Computed values

Task: estimate the r2SCAN result for the (10-10) surface of Fe5Si3 (P63/mcm).
Answer: surface formation energy 2.21 J/m²

Q: What does r2SCAN give for a (111) slab of orthorhombic CuAl intermetallic (Pmma, orthorhombic)?
A: The surface formation energy is 1.14 J/m².

Q: What does r2SCAN give for the (11-24) surface of BaPt2Sn (P63/mmc)?
A: The surface formation energy is 0.86 J/m².

Q: What does r2SCAN give for a (110) slab of tetragonal cesium sodium vanadium sulfide CsNa₂VS₄ (I-42m, tetragonal) (remark: perhaps lowered by a distortion)?
A: The surface formation energy is 0.28 J/m².

Q: What does rev-vdW-DF2 give for a (001) slab of tetragonal titanium molybdenum sulfide Ti₂Mo₃S (P4/nmm, tetragonal)?
A: The surface formation energy is 0.28 J/m².

Task: estimate the r2SCAN+rVV10 result for a (110) slab of tetragonal AgCuInGaS₄ (I-4, tetragonal) (remark: perhaps lowered by a distortion).
Answer: surface formation energy 0.93 J/m²

Task: estimate the r2SCAN result for the (10-10) surface of MoRu7 (P-6m2).
Answer: surface formation energy 2.99 J/m²

Task: estimate the r2SCAN+U result for the (10-11) surface of K2MgNiSi2O7 (P312).
Answer: surface formation energy 0.82 J/m²

Task: estimate the r2SCAN result for a (10-1) slab of monoclinic tin silicide SnSi₉ (P2/c, monoclinic).
Answer: surface formation energy 1.38 J/m²

Q: What does r2SCAN give for a (100) slab of monoclinic Mg₈Cd₁₆Zn₇PdO₃₂ (C2/m, monoclinic)?
A: The surface formation energy is 1.64 J/m².

Task: estimate the r2SCAN result for the (213) surface of TlSe2 (I4/mcm).
Answer: surface formation energy 0.21 J/m²

Q: What does r2SCAN give for the (001) surface of CsSc3Ru2Sn (I4/mmm)?
A: The surface formation energy is 0.06 J/m².

Q: What does r2SCAN give for a (110) slab of orthorhombic RuTeSe (Pmn2₁, orthorhombic)?
A: The surface formation energy is 0.78 J/m².

Task: estimate the r2SCAN result for a (110) slab of orthorhombic manganese rhodium boride MnRhB₂ (Amm2, orthorhombic).
Answer: surface formation energy 1.85 J/m²

Task: estimate the r2SCAN result for a (103) slab of tetragonal Cu₂SeS (P-4m2, tetragonal).
Answer: surface formation energy 0.50 J/m²

Task: estimate the r2SCAN result for the (111) surface of BiNbO5 (Cc) (remark: may be polar).
Answer: surface formation energy 0.70 J/m²